Calculated properties

Q: What does optB88-vdW on rev-vdW-DF2 geometries give for an ordered monolayer of the sulfonic acid C4H10O3S (R-SO3H → RSO3* + ½ H2, R = butyl) on bare Au(111) surface (surface density 4.58 molecules per nm², 1 in each cell) (remark: this kind of calculation missed its lab check; such changes were mostly too negative; noisy by about 0.05 eV; without the herringbone reconstruction)?
A: The work function shift ΔΦ on coating is -1.59 eV.

Q: What does r2SCAN+rVV10 on rev-vdW-DF2 geometries give for an ordered monolayer of the amine C12H27N (R-NH2 → RNH2*, R = dodecyl) on bare Pt(111) surface (surface density 4.28 molecules per nm², 2 in each cell) (remark: this kind of calculation missed its lab check; such changes were mostly too negative)?
A: The work function shift ΔΦ on coating is -3.47 eV.